| Crystal | System | Functional | Remark | Surface segregation energy from a substitutional site in bulk Rh, solute at its most stable site on either fracture surface (negative if bound) [eV] |
|---|---|---|---|---|
| Ni segregant at the Σ11 (113)[1-10] STGB in fcc Rh | solute concentration at the boundary of 1 atom/0.84 nm² | r²SCAN | not checked against measurements | -0.27 |